## Fe2P-type barium chloride
r2SCAN0 results
calculated bandgap energy: 6.9 eV

## VOs (Pm3̄m, cubic)
r²SCAN results
bulk modulus B_0: 296 GPa

## LiLaSi (I4₁md, tetragonal)
r²SCAN results
bulk modulus B_0: 53 GPa

## cubic dicalcium silicide
diffusion Monte Carlo on cohesion (with LDA's fixed nodes, against r2SCAN) results
change in cohesive energy on going from DFT to diffusion QMC: -0.21 eV atom⁻¹

## MgIrPdIn (F-43m)
PBE results
density ρ: 10.95 g cm⁻³
decomposition energy (negative if stable): 26 meV atom⁻¹
cohesive energy per atom: 4.15 eV atom⁻¹
DOS at the Fermi level: 0.42 per eV per atom

## BaMg₂Zn₂ (I4/mmm, tetragonal)
r²SCAN results
magnetic moment per atom: 0.0 μB per atom

## FeRu2Be3 (P63/mmc)
r²SCAN results
largest atomic magnetic moment: 2.29 μB
J_s: 0.00 T
spin polarization ratio at the Fermi energy (absolute value): 0.0 %
energy advantage of parallel spin alignment over the best alternative arrangement: -138 meV per magnetic atom

## RbGeTaS₅ (P1̄, triclinic)
r2SCAN+rVV10 results
magnetic moment per atom: 0.0 μB per atom

## ordered NiSe₁.₅S₀.₅ (P2₁, monoclinic)
HSE06 results
calculated minimum vertical gap between the valence and conduction bands: 1.13 eV

## Sr₂MnZn₂As₂O₂ (I4/mmm, tetragonal)
r²SCAN results
E_f: -1.6 eV atom⁻¹

## NaGaH₂ (Pnma, orthorhombic)
r²SCAN results
E_f: -0.2 eV atom⁻¹

## Sr₃MoO₆ (P2₁/c, monoclinic)
PBE results
density ρ: 5.03 g cm⁻³
cohesive energy per atom: 5.61 eV atom⁻¹